Simulation summary

| compound | symmetry | functional | result |
|---|---|---|---|
| Ag₂Na₂SeTe | P4mm, No. 99 | DFT-PBEsol | lattice constant a 4.344 Å; lattice constant c 7.298 Å; density 5.646 g/cm³; mean distance to the nearest neighbour 2.882 Å |
| Mo₃WTe₈ | Pm, No. 6 | PBE+D3(BJ) | lattice constant a 6.310 Å; lattice constant b 3.469 Å; lattice constant c 13.28 Å; density 8.550 g/cm³; mean distance to the nearest neighbour 2.727 Å; β of the conventional cell 94.17 ° |
| NbBiSr₂O₆ | P4/mmm, No. 123 | DFT-PBE | lattice constant a 4.278 Å; lattice constant c 8.511 Å; density 6.109 g/cm³; mean distance to the nearest neighbour 2.246 Å |
| Zr₂SSe₃ | P3m1, No. 156 | PBE+D3(BJ) | lattice constant a 3.714 Å; lattice constant c 11.92 Å; density 5.265 g/cm³; mean distance to the nearest neighbour 2.642 Å |